Computed values

## the Al adatom on Al-terminated θ-CuAl2(211), ideal cut, lowest-energy termination
PBEsol results
remark: the same calculation in r2SCAN missed its lab check on pure metals' adatoms; this ideal face wouldn't be stable in equilibrium
migration energy along [-111]: 0.73 eV
total activation energy of diffusion (E_form + E_mig) in the [-111] direction, stoichiometric crystal at 300 °C: 0.90 eV
hopping barrier across [-111]: 0.98 eV
diffusion activation energy Q = E_f + Em across [-111], stoichiometric crystal at 300 °C: 1.15 eV